Computed values

formula & space group & case & method & result \\
\hline
InAuMgCa & No. 36 & 197Au Mössbauer spectroscopy & r2SCAN & quadrupolar splitting for Au 2.26 mm/s; electric field gradient V$_{zz}$ at Au 21.3 ×10²¹ V/m²; EFG asymmetry parameter η at the Au site 0.02 \\
Al$_4$Au$_2$Sr$_3$ & No. 12 & 197Au Mössbauer spectroscopy & r2SCAN & quadrupolar splitting for Au -1.45 mm/s; electric field gradient V$_{zz}$ at Au -12.8 ×10²¹ V/m²; EFG asymmetry parameter η at the Au site 0.65 \\
Bi$_4$Pd$_2$Ir & No. 12 & 193Ir Mössbauer spectroscopy & r2SCAN & quadrupolar splitting for Ir 0.67 mm/s; electric field gradient V$_{zz}$ at Ir 4.22 ×10²¹ V/m²; EFG asymmetry parameter η at the Ir site 0.47 \\
Au$_2$PtSc$_3$ & No. 123 & 197Au Mössbauer spectroscopy & r2SCAN & quadrupolar splitting for Au 0.10 mm/s; electric field gradient V$_{zz}$ at Au 0.91 ×10²¹ V/m²; EFG asymmetry parameter η at the Au site 0.00 \\